Calculated properties

Within r2SCAN+rVV10, ZrVF6 in #225 is found to have a density of 3.18 g/cm³, an energy above competing phases of 32 meV/atom and a cohesive energy of 5.70 eV/atom.

ScPtHg in #216 was studied in r²SCAN, where its energy of formation equals -0.70 eV per atom.

strontium selenogallate in #40 was studied in r2SCAN+D3, where its energy of formation equals -1.24 eV per atom.

Within r2SCAN+U, SrCo(AsO4)(OH) in #19 is found to have a volume of 11.8 Å³ per atom.

IrCdIn2 in #63 was studied in r²SCAN, where its density equals 10.77 g/cm³, its cohesive energy equals 3.42 eV/atom and its states at Fermi level equals 0.33 per eV per atom.

GdAuZn2 in #225 was studied in r²SCAN, where its energy of formation equals -0.45 eV per atom.

Within r²SCAN, Cr2VSe3 in #193 is found to have a spin polarisation of a current along its best direction of 0.0 %, a largest altermagnetic splitting of 0.31 eV, a mean altermagnetic splitting of 0.033 eV and a lead of the best altermagnetic order over the best other of 12.2 meV per magnetic atom.

TlCu2FeS3 in Pma2 was studied in r²SCAN, where its volume equals 19.6 Å³ per atom.